DFT results

compound & case & method & remark & result \\
\hline
3-atom Al cluster on TiN(111) terminated by a complete F layer at the positions of the next N layer & minimum-energy surface-parallel geometry & r²SCAN+rVV10 & a lower flat form between the capping groups may have been missed; the flat form may be barely stable, or a saddle; an idealized termination & shortest Al-Al distance in the cluster 2.50 Å; shortest bond length to surface F 3.50 Å; net Bader charge of the cluster 0.13 e; Σm_Hirshfeld over the cluster atoms (spin only) 0.9 Bohr magnetons; adhesion energy relative to the free cluster frozen in its supported geometry (positive = bound) 0.31 eV \\
Al_2 adsorbed on pristine CoSi2(111) with an outermost Si-Co-Si trilayer & minimum-energy surface-parallel geometry & r²SCAN+rVV10 & - & shortest Al-Al distance in the cluster 2.59 Å; shortest bond length to surface Co 2.40 Å; net Bader charge of the cluster 2.37 e; Σm_Hirshfeld over the cluster atoms (spin only) 0.0 Bohr magnetons; adhesion energy relative to the free cluster frozen in its supported geometry (positive = bound) 6.37 eV \\